SiO2-covered Si(111), Si atom (bonded to 3 O at 1.60 to 1.64 Å and 1 Si at 2.38 Å; 1.3 Å from the defect's centre; 2.2 Å into the amorphous SiO2 from the interface) at an O vacancy (charge 0; 2.2 Å into the amorphous SiO2 from the interface) in a stack | r²SCAN ΔSCF on HSE06 geometries (remark: atoms' shifts narrowly missed their lab check; one small model of the interface; the frozen core made Si's shifts 12% too large in test molecules; includes this model's interface dipole) | Si 2p BE shift (zero at the mean line inside defect-free Si) 2.73 eV